| Formula | Space group | System | Functional | Remark | Result |
|---|---|---|---|---|---|
| In2PBi | I-42d | (110) surface, 8.9 Å film | DFT (LDA) | - | surface formation energy 0.54 J m-2 |
| Ti₂Cu₃Si | P6₃/mmc, No. 194 | - | PET-OMat-S (machine-learned potential) | - | average volume per atom 13.5 A^3/atom |
| RuCuAl3 | I4mm | - | DFT-PBEsol | - | DOS near EF (about ±0.4 eV) 0.319 states/eV per atom |
| MgHgSi₂As₄ | I-4, No. 82 | - | DFT-r2SCAN | - | unit-cell parameter a 5.901 Å; c lattice constant 10.88 Å |
| UCo₂Ge₂ | Cmmm, No. 65 | - | DFT-PBEsol | - | unit-cell parameter a 5.643 Å; lattice parameter b 5.644 Å; c lattice constant 9.504 Å |
| Ga2SeS | Pm | sheet, 1 layer | r²SCAN+D3(BJ) | doubtful | hole conductivity effective mass (directional harmonic mean) 3.068 m_0 |
| Cu2TiTe3 | - | sheet | DFT-r2SCAN | - | DOS near EF (about ±0.4 eV) 0.252 states/eV per atom |
| Cs₂CuAuCl₆ | I4/mmm, No. 139 | - | DFT-r2SCAN | - | hole conductivity effective mass (directional harmonic mean) 0.333 m_0 |
| PdNiP | P4/nmm, No. 129 | (100) slab, 3.6 Å thick | DFT-PBEsol | - | surface formation energy 1.33 J m-2 |
| Sb₄Te₃ | R-3m, No. 166 | Nb incorporated on the Sb sublattice (Nb_Sb) (6-fold site), 1 out of 28 | SevenNet-l3i5 (machine-learned potential) | - | substitution energy E_sub -0.02 eV |
| ζ′-Ag₂Ga | - | - | DFT-r2SCAN | - | DOS near EF (about ±0.4 eV) 0.310 states/eV per atom |
| AgCuSb | P4/nmm, No. 129 | (001) slab, 12.6 Å thick | DFT-HSE06 | doubtful: it includes the strain energy of another functional's geometry | surface formation energy 0.47 J m-2 |